hafnium oxide HfO2, O primary knock-on atom (PKA), monoclinic baddeleyite structure, axes a < b < c, β = 99°, bonded to 3 Hf, 192-atom cell at 0 K, kicked about 3° off the line of one of its bonds, towards that neighbour, 3° from pointing at a bonded neighbour, 68° from the c axis, on a line that passes 0.1 Å from the Hf atom 2.0 Å ahead, one trajectory after a recoil of 35.7 eV by r²SCAN molecular dynamics → residual Hf vacancy count 0.00, residual O vacancy count 1, total number of atoms left in interstitial, off-lattice or antisite positions 2, number of same-species replacements 1, distance between the initial and final positions of the primary knock-on atom (PKA) 0.2 angstrom